First-principles data

Calculations on the gas-phase dissociative ionization e⁻ + FeOCl → FeCl + O⁺ + 2 e⁻ with CCSD(T)//ωB97X-D3(BJ) (remark: not checked against measurements; a large triples correction; a ground state's spin is unsure) yield a thermodynamic threshold (T = 0 K) of 18.30 eV.
With HSE06, we obtain for an O vacancy with added 2 H near the interface of monoclinic HfO2(001) on amorphous SiO2 (1.5 Å into the monoclinic HfO2 from interface 1) (remark: one site in one model; this method missed its lab check) an E(+2/0) − Ev, m-HfO2 of 3.76 eV, an E(0/-1) − Ev, m-HfO2 of 5.14 eV and an E(-1/-2) − Ev, m-HfO2 of 5.50 eV.
Calculations on interstitial titanium (Ti_{i}) in beta-Si3N4 (No. 176) (charge 0, spin 1, about Ci symmetry, nucleus: Si with 4 N at 1.74 to 1.76 Å, 2.71 Å from the atom with the most spin, mean of 2 alike) with PBEsol on HSE06 geometries (remark: this charge is never the stable one; the isotropic part lacks core polarization) yield a ²⁹Si Fermi contact term of 8.29 MHz and a ²⁹Si dipolar hyperfine coupling T (A∥ = a_iso + 2T) of 0.73 MHz.
With r2SCAN + transition-state theory, we obtain for oxygen vacancy in low-density amorphous InGaZnO4 (5.24 g/cm³) (168-atom cell, configuration 2) (remark: a learned potential made the glass; not checked against measurements) an activation energy Ea for diffusion of the defect with charge +2 between 100 and 400 °C of 1.38 eV and a common logarithm of the pre-exponential diffusion constant D₀ in cm² s⁻¹, charge state +2, 100 to 400 °C of -2.2.
Calculations on tricarbonyl(trimethylenemethane)ruthenium adsorbed on a full inhibitor layer of HCOOH (bound by HCOOH + OH* → CHO2* + H2O; 4.1 per nm²) on amorphous SiO2 with 4.1 OH per nm² (1.45 nm² cell) with rev-vdW-DF2//r2SCAN+rVV10 (remark: not checked against measurements; one patch of a glass that a learned potential made; the slab has a lower form) yield a ΔE_ads for the molecularly adsorbed state (negative = stable) of -0.47 eV.
Calculations on a boron dopant on a selenium site (B_{Se}) in GeAsSe (No. 52) with DD-RSH-CAM yield a dNN(B–Ge) at q = +1 of 1.99 angstrom, an off-centre displacement of the B atom at charge +1 of 1.49 angstrom, a dNN(B–Ge) at q = 0 of 2.04 angstrom, an off-centre displacement of the B atom at charge 0 of 1.50 angstrom, a dNN(B–Ge) at q = -1 of 2.04 angstrom and an off-centre displacement of the B atom at charge -1 of 1.54 angstrom.
With r2SCAN-D4//ωB97X-D3(BJ), we obtain for the gas-phase dissociation SiCl(NHMe) → Si(NHMe) + Cl (remark: not checked against measurements) a BDE(0 K) of 4.47 eV.
Calculations on the etch step (*Si)2(*SiH)SiH + H(g) → (*Si)2SiH2 + *SiH• (H• breaking the Si-Si dimer bond; biaxially strained by -2%) on Si(100)-(2×1), with one H on each dimer atom (1.14 nm² cell) with RPBE//r2SCAN+rVV10 (remark: not checked against measurements) yield an energy change on forming the product from the separated reactants of -1.04 eV.